Simulation summary

[r²SCAN with HSE06 band edges] tetragonal Ba7SrTi8O24 [#107], titanium vacancy (VTi), 8c position, (x, y, z) = (0.25, 0.25, 0.88), growth chemical potentials minimizing the defect's E_form (remark: By its imaginary polar vibration the perfect crystal would distort at 0 K, and these numbers are for the undistorted form): formation energy with the Fermi level at midgap = 1.76 eV
[r²SCAN with HSE06 band edges] orthorhombic BaGe2 (barium digermanide) [#62], antimony substitutional on germanium (SbGe), 4c position, (x, y, z) = (0.42, 0.25, 0.59), growth chemical potentials minimizing the defect's E_form: formation energy with the Fermi level at midgap = 0.50 eV
[r²SCAN with HSE06 band edges] collinsite (Ca2Mg(PO4)2·2H2O), native magnesium interstitial (Mg_i), at the allowed chemical potentials that minimize its formation energy (remark: further charges may be stable): formation energy with the Fermi level at midgap = 5.15 eV
[r²SCAN+rVV10 with HSE06 band edges] cubic In3AlSb4 [#215], native antimony interstitial (Sb_i), at the allowed chemical potentials that minimize its formation energy: formation energy with the Fermi level at midgap = 2.70 eV